Formula  Case  Functional  Remark  Segregation energy E_seg relative to the slab centre (negative = favourable) [eV per Al]
m-ZrO₂ (111) slab in vacuum (P21/c, 6 cation layers)  aluminum doping in the second cation plane, 2 Al in place of Zr plus 1 O vacancy per 49 Å², bare surfaces  r²SCAN on r²SCAN+rVV10 geometries  the same calculation in r2SCAN+rVV10 missed its lab check  -0.486